DFT results

(010) zirconia surface (C2/m, monoclinic), film 11.8 angstroms in thickness by PET-MAD-S 1.6 (machine-learned potential) => E_surf 1.48 J/m^2 [experiment: ZrO2 (monoclinic, P21/c): mean surface energy = 3.4 J/m² (surface enthalpy, anhydrous surface, averaged over facets, calorimetry on nanoparticles)]
Fe2Ir5Ni2 (C2/m), (110) surface, 10.6 Å film by PET-OMat-S (machine-learned potential) (remark: not the ground state) => E_surf 2.68 J/m^2
(110) Co₃Ti₂Y surface (P4/mmm, tetragonal), film 10.5 angstroms in thickness by HSE06 (remark: doubtful: it includes the strain energy of another functional's geometry) => E_surf 1.85 J/m^2
(101̄0) NbZr₂CN₂ surface (P3̄m1, trigonal), film 11.1 angstroms in thickness by HSE06 (remark: doubtful: it includes the strain energy of another functional's geometry) => E_surf 2.45 J/m^2
(112̄0) Cd₃Mg₂S₃Se₂ surface (R3m, rhombohedral), film 4.1 angstroms in thickness by r2SCAN => E_surf 0.40 J/m^2
Y5AuTe4 (I4/m), (001) surface, 9.1 Å film by PBEsol => E_surf 0.60 J/m^2
(110) Zn₃MgO₄ surface (Cmcm, orthorhombic), film 11.0 angstroms in thickness by r2SCAN+rVV10 => E_surf 1.06 J/m^2
(110) SnCuRhTi surface (F4̄3m, cubic), film 4.4 angstroms in thickness by PET-OMat-S (machine-learned potential) => E_surf 1.24 J/m^2
Sc2FeIn (P4/mmm), (110) surface, 9.0 Å film by LDA (remark: doubtful: it includes the strain energy of another functional's geometry) => E_surf 1.71 J/m^2
(100) NaK₂I₃ surface (Immm, orthorhombic), film 4.8 angstroms in thickness by PBEsol+D3(BJ) (remark: doubtful: it includes the strain energy of another functional's geometry) => E_surf 0.33 J/m^2
(010) InSc₂Y₃N₆ surface (Cmmm, orthorhombic), film 7.1 angstroms in thickness by HSE06 => E_surf 1.11 J/m^2
(010) ZnCd₄SeTe₄ surface (Cm, monoclinic), film 4.5 angstroms in thickness by r2SCAN => E_surf 0.24 J/m^2
Fe3As (P63/mmc), (10-10) surface, 4.3 Å film by HSE06 (remark: doubtful: it includes the strain energy of another functional's geometry) => E_surf 0.79 J/m^2
(110) half-Heusler IrTaGe surface, film 6.3 angstroms in thickness by PET-MAD-S 1.6 (machine-learned potential) => E_surf 2.38 J/m^2
(010) Sn₃Ir₂ surface (C2/c, monoclinic), film 6.0 angstroms in thickness by r2SCAN => E_surf 1.05 J/m^2
(100) ZrSbSe surface (Immm, orthorhombic), film 7.5 angstroms in thickness by r2SCAN => E_surf 1.11 J/m^2
(112̄0) Bi₂SnHg surface (R3̄m, rhombohedral), film 8.8 angstroms in thickness by r2SCAN+rVV10 (remark: doubtful: it includes the strain energy of another functional's geometry) => E_surf 0.52 J/m^2
(010) TlKO surface (C2/m, monoclinic), film 5.4 angstroms in thickness by PBEsol+D3(BJ) (remark: doubtful: it includes the strain energy of another functional's geometry) => E_surf 0.65 J/m^2
(100) PtVNb₆ surface (I4/mmm, tetragonal), film 4.6 angstroms in thickness by PET-OMAD-S (machine-learned potential) => E_surf 2.16 J/m^2
(101̄1) W₃Te₄ surface (R3̄, rhombohedral), film 14.1 angstroms in thickness by HSE12+SOC (remark: doubtful: it includes the strain energy of another functional's geometry) => E_surf 0.26 J/m^2
(110) GaIrFeHf surface (F4̄3m, cubic), film 8.7 angstroms in thickness by PET-OMat-S (machine-learned potential) => E_surf 1.87 J/m^2
(110) Mo₄WTa₅ surface (P4/mmm, tetragonal), film 9.0 angstroms in thickness by PBEsol => E_surf 3.01 J/m^2
(010) Al₄La₃Ge₂ surface (C2/m, monoclinic), film 8.6 angstroms in thickness by HSE06 (remark: doubtful: it includes the strain energy of another functional's geometry) => E_surf 1.20 J/m^2
CaYRh2 (P4/mmm), (110) surface, 9.5 Å film by HSE06 (remark: doubtful: it includes the strain energy of another functional's geometry) => E_surf 1.23 J/m^2